[r²SCAN] yttrium platinum silicide (Y3Pt4Si4) [Immm], (107)-oriented surface: γ_surf = 1.3 J m⁻²
[r²SCAN] calcium rhodium germanide (CaRh3Ge2) [P6/mmm]: average volume per atom = 17 Å³/atom
[r2SCAN+rVV10] In5As3Se3 [Cm], (001) surface (remark: may be polar): γ_surf = 0.7 J m⁻²
[r²SCAN] titanium silicide (Ti3Si) [P4_2/n], (201)-oriented surface: work function Φ = 3.7 eV
[r²SCAN] LaPt4Ga6 [P-6m2]: shear modulus = 43 GPa, tensile modulus = 117 GPa
[HSE] Sr2(O2)F2 [C2/m]: E_form = -3.0 eV atom⁻¹
[r²SCAN] Zn2GaAsN4 [Pmn2_1]: shear modulus = 96 GPa, tensile modulus = 245 GPa
[GW (G₀W₀@r2SCAN)] La2HfO5 [Pnma], start: r²SCAN: calculated energy gap = 6.1 eV
[r²SCAN] wurtzite-derived MgGeN2, neutral nitrogen vacancy: change in total supercell magnetisation on introducing a vacancy = 1 μ_B
[r²SCAN] MnFeSi [P3m1] (remark: the magnetic order is undecided): magnetic moment per atom = 0.3 μ_B/atom
[r²SCAN] tantalum niobium germanide (Ta4NbGe3) [I4/mcm]: theoretical density = 12.97 g/cm^3, E_hull (compound itself excluded from the hull) = 3 meV atom⁻¹, cohesion energy = 6.68 eV atom⁻¹, DOS at the Fermi level = 0.39 per eV per atom
[r²SCAN] Mg3IrO6 [R-3], (01-12) surface: γ_surf = 1.2 J m⁻²
[r²SCAN] intermetallic CoCu [R-3m]: E_form = 0.1 eV atom⁻¹
[r²SCAN] lead zinc titanium oxide (PbZn11Ti24O60) [Imm2]: theoretical density = 3.91 g/cm^3, E_hull (compound itself excluded from the hull) = 123 meV atom⁻¹, cohesion energy = 5.93 eV atom⁻¹
[r²SCAN] La2MgGeO6 [P21/c], (112) surface: γ_surf = 1.3 J m⁻²
[r²SCAN] manganese cobalt germanide (MnCo3Ge2) [P-3m1], (11-20)-oriented surface: γ_surf = 1.6 J m⁻²
[linear response in LDA] intermetallic ScZr [P-6m2]: maximum Stoner factor = 0.79
[r²SCAN] ordered Dy2Te1.5S1.5 [C2], spin-unpolarized: average volume per atom = 31 Å³/atom
[an estimate of Ce³⁺'s light (r2SCAN+U ΔSCF and a learned potential's force constants)] Li3GdI3Br3 [R3]: estimated Stokes shift of the Ce³⁺ emission = 0.09 eV, predicted full width at half maximum of each of the two Ce³⁺ emission sub-bands at 300 K = 118 meV
[r²SCAN] Zn2SnSiN4 [Pmn2_1]: E_form = -0.5 eV atom⁻¹
[the study of doping limits (r2SCAN+rVV10, against HSE06's band edges)] potassium copper zirconium sulfide (KCuZrS3) [Cmcm]: n-type Fermi-level pinning position below the conduction band edge = -0.16 eV, p-type Fermi level limit above Ev = -0.58 eV
[r²SCAN] neodymium selenide (Nd5Se4) [R-3m]: shear modulus = 23 GPa, tensile modulus = 63 GPa
[r²SCAN] niobium aluminum carbide (Nb5AlC2) [Immm], (001)-oriented surface: γ_surf = 2.0 J m⁻²
[HSE06+D3] Ag2SiSe2S [Cmc21]: calculated smallest valence-to-conduction band separation at the same k-point = 2.43 eV, calculated band gap in the presence of spin-orbit coupling = 1.83 eV, theoretical density = 5.38 g/cm^3, E_hull (compound itself excluded from the hull) = 52 meV atom⁻¹